According to HSE06 ΔSCF on r2SCAN+rVV10 geometries, a surface Zr atom (bonded to 6 O, and to C of the adsorbate; 0.9 Å below the adsorbate-free surface's top heavy atom) beside intact adsorbed ZnEt2 on clean monoclinic ZrO₂(-111) slab (coverage = 0.75/nm2) (remark: its lab check passed, but had no case like this; its calibration, in a metal, may not carry over; less sure for a transition metal in a compound) has a Zr 3d5/2 binding energy (referenced to the vacuum level of the adsorbate-free surface, calibrated to one measured line) of 186.75 eV.
At the PBEsol ΔSCF on r2SCAN+rVV10 geometries level, a Zr atom (in C6H16N2Zr; bonded to 2 N, and to 2 O of the surface) of the adsorbed product of the step O-H* + O-Zr(NEtMe)3* → (O)2Zr(NEtMe)2* + HNEtMe (earlier: Zr(NEtMe)4 binds at O-H and loses NEtMe as HNEtMe) on am-SiO₂ with a surface OH concentration of 4.1 per nm² (coverage = 0.69/nm2) (remark: its lab check passed, but had no case like this; one small patch, and a learned potential made the glass; the surface is metastable, as it has a lower form; its calibration, in a metal, may not carry over; the product may have lower forms; less sure for a transition metal in a compound) shows a Zr 3d5/2 binding energy (referenced to the vacuum level of the adsorbate-free surface, calibrated to one measured line) of 186.35 eV.